DFT results

1. CuGa2AsSeS in C222_1, no. 20: r²SCAN+D3(BJ) reciprocal of the direction-averaged inverse hole effective mass 0.213 m_e, mixing energy relative to CuGa2AsSe2 and CuGa2AsS2 in the I-4m2 structure -0.781 meV per atom
2. AgCr2BiBr8 in I422, no. 97: EV93 (remark: not the ground state; doubtful) reciprocal of the direction-averaged inverse hole effective mass 4.477 m_e
3. Bi2S2Se in R-3m, no. 166: r²SCAN+D3(BJ) reciprocal of the direction-averaged inverse hole effective mass 0.716 m_e
4. Na2AlGaS4 in I-4, no. 82: AM05 reciprocal of the direction-averaged inverse hole effective mass 0.743 m_e
5. In4SeS3 in Cm: DFT-LDA reciprocal of the direction-averaged inverse hole effective mass 0.168 m_e
6. In3Ga5P2As6 in R3m, no. 160: mBEEF (remark: doubtful: the gap is so narrow that the bands may be inverted) reciprocal of the direction-averaged inverse hole effective mass 0.096 m_e
7. YSi2TaO8 in I-4m2, no. 119: DFT (PBEsol) reciprocal of the direction-averaged inverse hole effective mass 2.420 m_e, arithmetic mean of the Voigt and Reuss shear moduli 98.41 GPa, Young's modulus E in the Hill approximation 256.2 GPa, elastic modulus C11 404.8 GPa, elastic modulus C12 60.20 GPa
8. Sr2BiTaO6 in C2/m: r²SCAN+D3(BJ) reciprocal of the direction-averaged inverse hole effective mass 0.492 m_e
9. Ag2CuGaF6 in C2/m, no. 12: r²SCAN+SOC (remark: doubtful) reciprocal of the direction-averaged inverse hole effective mass 3.771 m_e
10. Pb3CdSe4 in C2/m, no. 12: TASK reciprocal of the direction-averaged inverse hole effective mass 0.276 m_e
11. Li2PdH6 in Fm-3m, no. 225: MS1 reciprocal of the direction-averaged inverse hole effective mass 0.632 m_e
12. BeZnGe2As4 in I-4, no. 82: WC reciprocal of the direction-averaged inverse hole effective mass 0.119 m_e
13. InSiS3 in C2/m, no. 12: HSE06+D3(BJ) reciprocal of the direction-averaged inverse hole effective mass 1.098 m_e, arithmetic mean of the Voigt and Reuss shear moduli 17.34 GPa, Young's modulus E in the Hill approximation 45.20 GPa, maximum zone-centre vibrational frequency of the computational cell 614.7 cm⁻¹, polycrystalline Poisson's ratio ν (Hill average) 0.304
14. In3Ga2AlP6 in Pmm2, no. 25: DFT (r2SCAN) reciprocal of the direction-averaged inverse hole effective mass 0.237 m_e
15. Ca2MgVO4 in Cmmm, no. 65: r²SCAN-L (remark: not the ground state; doubtful) reciprocal of the direction-averaged inverse hole effective mass 4.368 m_e
16. Mg2CdTeO6 in R3, no. 146: hybrid DFT (HSE06) (remark: doubtful) reciprocal of the direction-averaged inverse hole effective mass 1.906 m_e